First-principles data

Compound; Symmetry; System; Method; Result
Ta₅Pd₂; I4/mmm; +1.2% uniaxial strain along [100]; r²SCAN; "density of states within about 0.2 eV of the Fermi energy 0.802 states/eV per atom; strain energy per atom 1.396 meV atom⁻¹; stress along the uniaxial loading direction (positive for tension) 1.913 GPa"
aluminum arsenide; Cmcm; -; HSE06; density of states within about 0.2 eV of the Fermi energy 0.289 states/eV per atom